{"compound": "Cs₂NaLiH₄O₄", "space_group": "Cm, #8", "method": "PBEsol", "avg. distance from Na to its 3 NNs [angstrom]": 2.257, "avg. distance from Li to its 3 NNs [angstrom]": 1.896}